Computed values

Germanium at the gallium position (site 1 of 3) in Ca₂Ga₄InPt₃ (C222) (on 1 of 12 sublattice sites) was studied in DFT-PBEsol, where its ΔE_sub equals 0.20 eV.
Within r2SCAN+SOC, lead at the silicon position in Mn5Si3-type pentaniobium trisilicide (on 1 of 12 sublattice sites) (remark: doubtful: it includes the strain energy of another functional's geometry) is found to have a ΔE_sub of 2.76 eV.
Within PET-OMAD-S (machine-learned potential), AlKTe₂ (C2/c) is found to have a compression modulus of 14 GPa.
A slab cut parallel to the (100) plane of FeGeRh₂ (thickness t ≈ 8 Å (ordered-cell indices)) was studied in DFT-r2SCAN, where its magnetic moment equals 1.06 μB/atom.
Within DFT-HSE06, Be substituting for Zn in LiNbO3-type ZnTiO3 (R3c) (1 in 8) is found to have a ΔE_sub of -1.47 eV.
Within DD-PBE0, platinum at the tungsten position (4-fold site) in La₂W₃O₁₂ (lanthanum(III) tungstate) (C2/c) (on 1 of 6 sublattice sites) is found to have a calculated largest E_g near the Fermi energy of 2.888 eV and a calculated E_LUMO − E_HOMO of 2.888 eV.
Within DFT-r2SCAN, Rh4CoGa5 (P4/mmm) (remark: doubtful) is found to have a compression modulus of 197 GPa.
Within PET-MAD-S 1.6 (machine-learned potential), AlIn₂La₆ (P-62m) is found to have a C44 of 19.47 GPa, a ν_H of 0.344, a speed of sound (longitudinal, polycrystalline) of 3.224 km s⁻¹, a v_t (polycrystal) of 1.573 km s⁻¹ and a Debye characteristic temperature from elastic data of 164.0 K.